With r2SCAN, we obtain for an O atom (neighbours Zn at 1.97 Å (which has 5 O), Zn at 2.00 Å (4 O), Zn at 2.05 Å (4 O), In at 2.07 Å (5 O); 2.44 Å from the defect) at interstitial H (charge -1; as H on metal; nearest metals Zn at 1.6 Å, Zn at 1.8 Å, In at 2.7 Å, In at 2.7 Å and Zn at 3.2 Å) in amorphous InGaZnO4 (remark: not checked against measurements; a learned potential made the glass; usually not the lowest form at this charge; includes a lasting rearrangement of the glass; without the cell's charged background, about 0.2 eV higher per unit of positive charge; with the core hole its sign may differ) an initial-state O 1s binding-energy shift (relative to its element's mean in the defect-free film) of -0.74 eV and an initial-state O 1s binding-energy shift (relative to the same atom without the defect) of -0.66 eV.